r2SCAN+rVV10 run on zinc-blende InP (F-43m) finished: hole effective mass in the heaviest direction = 0.47 m₀, energy separation between the highest and second-highest valence bands at the VBM k-point = 0.00 eV, minimum CB to CB+1 separation ΔE_min around the CBM = 3.20 eV, smallest separation ΔE_min to the next band for near-edge hole states = 0.00 eV; vs observed: hole mass = 0.64 m_e (weighted average)
r²SCAN run on orthorhombic ZnGaON (Pmc21) finished: hole effective mass in the heaviest direction = 25.82 m₀, DOS effective mass md* for holes = 3.19 m₀, energy separation between the highest and second-highest valence bands at the VBM k-point = 0.31 eV, smallest separation ΔE_min to the next band for near-edge hole states = 0.08 eV, heavier-carrier mean m* = 1.01 m₀
r²SCAN run on monoclinic mercuric tungstate (C2/c) finished: hole effective mass in the heaviest direction = 2.39 m₀, energy separation between the highest and second-highest valence bands at the VBM k-point = 0.17 eV, minimum CB to CB+1 separation ΔE_min around the CBM = 0.10 eV, smallest separation ΔE_min to the next band for near-edge hole states = 0.00 eV, heavier-carrier mean m* = 1.33 m₀, ⟨m*⟩(heavier carrier)/⟨m*⟩(lighter carrier) = 1.67
r²SCAN run on inverse spinel magnesium gallium oxide (Imma) finished: hole effective mass in the heaviest direction = 16.33 m₀, energy separation between the highest and second-highest valence bands at the VBM k-point = 0.15 eV, minimum CB to CB+1 separation ΔE_min around the CBM = 2.60 eV, smallest separation ΔE_min to the next band for near-edge hole states = 0.07 eV
r2SCAN+rVV10 run on Ga3Te4Cl (P21/m) finished: hole effective mass in the heaviest direction = 36.64 m₀, energy separation between the highest and second-highest valence bands at the VBM k-point = 0.02 eV, minimum CB to CB+1 separation ΔE_min around the CBM = 0.22 eV, smallest separation ΔE_min to the next band for near-edge hole states = 0.00 eV, lightest in-plane hole effective mass = 0.22 m₀, valence-band effective mass ratio of the heaviest to the lightest in-plane direction = 7.3
r2SCAN+rVV10 run on cubic Cs2Sn2O3 (I213) finished: hole effective mass in the heaviest direction = 0.37 m₀, energy separation between the highest and second-highest valence bands at the VBM k-point = 1.52 eV, minimum CB to CB+1 separation ΔE_min around the CBM = 0.00 eV, smallest separation ΔE_min to the next band for near-edge hole states = 1.35 eV
r2SCAN+rVV10 run on rhombohedral Ag2ScInS4 (R-3m) finished: hole effective mass in the heaviest direction = 0.76 m₀, energy separation between the highest and second-highest valence bands at the VBM k-point = 0.00 eV, minimum CB to CB+1 separation ΔE_min around the CBM = 0.78 eV, smallest separation ΔE_min to the next band for near-edge hole states = 0.00 eV, heavier-carrier mean m* = 0.71 m₀, e–h directional contrast = 2.4
r²SCAN run on cubic caesium lead triiodide finished: hole effective mass in the heaviest direction = 0.172 m₀, energy separation between the highest and second-highest valence bands at the VBM k-point = 0.93 eV
r2SCAN+rVV10 run on triclinic In4Te4SeS (P1) finished: hole effective mass in the heaviest direction = 2.43 m₀, energy separation between the highest and second-highest valence bands at the VBM k-point = 0.23 eV, minimum CB to CB+1 separation ΔE_min around the CBM = 0.14 eV, smallest separation ΔE_min to the next band for near-edge hole states = 0.14 eV, magnitude of the exchange splitting of the conduction band edge = 0.00 eV, abs(Ev↑ − Ev↓) = 0.00 eV
r²SCAN run on rosiaite-type strontium metaantimonate finished: hole effective mass in the heaviest direction = 8.22 m₀, energy separation between the highest and second-highest valence bands at the VBM k-point = 0.42 eV, minimum CB to CB+1 separation ΔE_min around the CBM = 2.89 eV, smallest separation ΔE_min to the next band for near-edge hole states = 0.09 eV, magnitude of the exchange splitting of the conduction band edge = 0.00 eV, abs(Ev↑ − Ev↓) = 0.00 eV
a calculation of effective masses (r2SCAN on HSE06's structure, without spin-orbit coupling) run on orthorhombic Sr2PdO3 (Immm) (remark: or more) finished: hole effective mass in the heaviest direction = 50 m₀
a calculation of effective masses (r2SCAN on HSE06's structure, without spin-orbit coupling) run on Li2SrTa2O7 (I4/mmm) finished: hole effective mass in the heaviest direction = 4.45 m₀, energy separation between the highest and second-highest valence bands at the VBM k-point = 0.12 eV, minimum CB to CB+1 separation ΔE_min around the CBM = 0.10 eV, smallest separation ΔE_min to the next band for near-edge hole states = 0.00 eV
r²SCAN run on cubic In3VSe4 (I-43m) finished: hole effective mass in the heaviest direction = 2.017 m₀, energy separation between the highest and second-highest valence bands at the VBM k-point = 0.28 eV, Nv*K* (electrons) = 5.4
r²SCAN run on monoclinic SnGeO3 (C2/m) finished: hole effective mass in the heaviest direction = 2.48 m₀, energy separation between the highest and second-highest valence bands at the VBM k-point = 1.97 eV, minimum CB to CB+1 separation ΔE_min around the CBM = 0.83 eV, smallest separation ΔE_min to the next band for near-edge hole states = 1.77 eV
PBE run on monoclinic In2TeSe2 (Cm) finished: hole effective mass in the heaviest direction = 48.64 m₀, DOS effective mass md* for holes = 8.30 m₀, energy separation between the highest and second-highest valence bands at the VBM k-point = 0.01 eV, smallest separation ΔE_min to the next band for near-edge hole states = 0.00 eV, average in-plane mh* = 1.04 m₀
r2SCAN+U run on inverse spinel nickel(II) aluminate (Imma) (remark: or more) finished: hole effective mass in the heaviest direction = 50 m₀
r2SCAN+rVV10 run on tetragonal CsCd4As2I3 (P-4m2) finished: hole effective mass in the heaviest direction = 49.42 m₀, energy separation between the highest and second-highest valence bands at the VBM k-point = 0.02 eV, minimum CB to CB+1 separation ΔE_min around the CBM = 0.90 eV, smallest separation ΔE_min to the next band for near-edge hole states = 0.00 eV, magnitude of the exchange splitting of the conduction band edge = 0.00 eV, abs(Ev↑ − Ev↓) = 0.00 eV
r2SCAN+rVV10 run on monoclinic sodium metathioantimonite (Cc) finished: hole effective mass in the heaviest direction = 1.17 m₀, energy separation between the highest and second-highest valence bands at the VBM k-point = 0.55 eV, minimum CB to CB+1 separation ΔE_min around the CBM = 1.59 eV, smallest separation ΔE_min to the next band for near-edge hole states = 0.42 eV, heavier-carrier mean m* = 0.55 m₀
r²SCAN run on rhombohedral Ge2TeI2 (R-3m) finished: hole effective mass in the heaviest direction = 1.01 m₀, energy separation between the highest and second-highest valence bands at the VBM k-point = 1.29 eV, minimum CB to CB+1 separation ΔE_min around the CBM = 0.00 eV, smallest separation ΔE_min to the next band for near-edge hole states = 0.95 eV, average in-plane electron effective mass (r2SCAN) = 0.43 m₀
r²SCAN run on triclinic CaGa2Ge2O8 (P-1) finished: hole effective mass in the heaviest direction = 31.49 m₀, energy separation between the highest and second-highest valence bands at the VBM k-point = 0.56 eV, minimum CB to CB+1 separation ΔE_min around the CBM = 3.21 eV, smallest separation ΔE_min to the next band for near-edge hole states = 0.33 eV, magnitude of the exchange splitting of the conduction band edge = 0.00 eV, abs(Ev↑ − Ev↓) = 0.00 eV
r²SCAN run on Tl2SnAs2Se6 (P-3) finished: hole effective mass in the heaviest direction = 1.49 m₀, energy separation between the highest and second-highest valence bands at the VBM k-point = 0.33 eV, minimum CB to CB+1 separation ΔE_min around the CBM = 1.10 eV, smallest separation ΔE_min to the next band for near-edge hole states = 0.06 eV
r²SCAN run on monoclinic LaAgSe2 (P21/c) finished: hole effective mass in the heaviest direction = 1.66 m₀, energy separation between the highest and second-highest valence bands at the VBM k-point = 0.20 eV, minimum CB to CB+1 separation ΔE_min around the CBM = 0.78 eV, smallest separation ΔE_min to the next band for near-edge hole states = 0.11 eV
r²SCAN run on monoclinic LaCuSe2 (P21/c) finished: hole effective mass in the heaviest direction = 1.70 m₀, energy separation between the highest and second-highest valence bands at the VBM k-point = 0.15 eV, minimum CB to CB+1 separation ΔE_min around the CBM = 0.72 eV, smallest separation ΔE_min to the next band for near-edge hole states = 0.06 eV
r²SCAN run on anti-Ruddlesden–Popper Ba4As2O (I4/mmm) finished: hole effective mass in the heaviest direction = 2.09 m₀, energy separation between the highest and second-highest valence bands at the VBM k-point = 0.00 eV, minimum CB to CB+1 separation ΔE_min around the CBM = 0.50 eV, smallest separation ΔE_min to the next band for near-edge hole states = 0.00 eV, magnitude of the exchange splitting of the conduction band edge = 0.00 eV, abs(Ev↑ − Ev↓) = 0.00 eV
r²SCAN run on HP3-silicon(IV) sulfide finished: hole effective mass in the heaviest direction = 1.43 m₀, energy separation between the highest and second-highest valence bands at the VBM k-point = 0.58 eV, smallest direct gap between the first and second conduction bands near the band edge = 1.15 eV, smallest separation ΔE_min to the next band for near-edge hole states = 0.19 eV
r²SCAN run on orthorhombic RbAgCl2 (Cmcm) finished: hole effective mass in the heaviest direction = 6.834 m₀, energy separation between the highest and second-highest valence bands at the VBM k-point = 0.20 eV, heaviest directional mass among electrons and holes = 6.83 m₀, maximum DOS mass md* of the two carrier types = 2.98 m₀
r²SCAN run on monoclinic Li5TaO5 (C2/m) finished: hole effective mass in the heaviest direction = 12.65 m₀, energy separation between the highest and second-highest valence bands at the VBM k-point = 0.26 eV, minimum CB to CB+1 separation ΔE_min around the CBM = 0.04 eV, smallest separation ΔE_min to the next band for near-edge hole states = 0.05 eV, magnitude of the exchange splitting of the conduction band edge = 0.00 eV, abs(Ev↑ − Ev↓) = 0.00 eV
a calculation of effective masses (r2SCAN on HSE06's structure, without spin-orbit coupling) run on orthorhombic KCuZrSe3 (Cmmm) (remark: or more) finished: hole effective mass in the heaviest direction = 50 m₀
r²SCAN run on monoclinic lithium metaplumbate (C2/c) finished: hole effective mass in the heaviest direction = 3.44 m₀, energy separation between the highest and second-highest valence bands at the VBM k-point = 0.16 eV, minimum CB to CB+1 separation ΔE_min around the CBM = 3.59 eV, smallest separation ΔE_min to the next band for near-edge hole states = 0.02 eV, magnitude of the exchange splitting of the conduction band edge = 0.00 eV, abs(Ev↑ − Ev↓) = 0.00 eV
r²SCAN run on stolzite (lead tungsten oxide) finished: hole effective mass in the heaviest direction = 3.60 m₀, energy separation between the highest and second-highest valence bands at the VBM k-point = 0.60 eV, minimum CB to CB+1 separation ΔE_min around the CBM = 0.38 eV, smallest separation ΔE_min to the next band for near-edge hole states = 0.20 eV
r2SCAN+rVV10 run on orthorhombic indium thiobromide (Pmmn) finished: hole effective mass in the heaviest direction = 44.58 m₀, energy separation between the highest and second-highest valence bands at the VBM k-point = 0.42 eV, minimum CB to CB+1 separation ΔE_min around the CBM = 0.00 eV, smallest separation ΔE_min to the next band for near-edge hole states = 0.35 eV, avg. intralayer electron eff. mass = 0.44 m₀
r²SCAN run on Ba2HgWO6 (R-3) finished: hole effective mass in the heaviest direction = 0.82 m₀, energy separation between the highest and second-highest valence bands at the VBM k-point = 0.03 eV, minimum CB to CB+1 separation ΔE_min around the CBM = 0.75 eV, smallest separation ΔE_min to the next band for near-edge hole states = 0.00 eV, magnitude of the exchange splitting of the conduction band edge = 0.00 eV, abs(Ev↑ − Ev↓) = 0.00 eV